[PBE] cubic Pb₂HfSnO₆ in Fm3̄m, under an applied pressure of 4.5 GPa: electron effective mass = 0.29 m_e